[DFT (LDA)] Li3O8Ti4 (space group C2/m, no. 12), Hf at the Ti position (site 1 of 3), with 25% hafnium: near-Fermi-level density of states (DOS, window half-width ≈ 0.4 eV) = 0.267 states/eV per atom
[DFT-PBEsol] Zr5S2 (space group P-1), neutral Zr-on-S antisite, 28-atom cell: near-Fermi-level density of states (DOS, window half-width ≈ 0.4 eV) = 0.790 states/eV per atom